Simulation summary

Task: estimate the PBEsol+DMFT result for Ta$_2$VFe (P4/mmm).
Answer: largest lasting magnetic moment of any d shell in the paramagnetic regime 0.317 μB, maximum short-time (τ = 0) d-shell moment 1.828 μB and quasiparticle mass enhancement 1/Z 1.355

Q: What does PBEsol+DMFT give for Ta$_5$Mn (Cmmm)?
A: The largest lasting magnetic moment of any d shell in the paramagnetic regime is 0.223 μB, the maximum short-time (τ = 0) d-shell moment is 1.921 μB and the quasiparticle mass enhancement 1/Z is 1.068.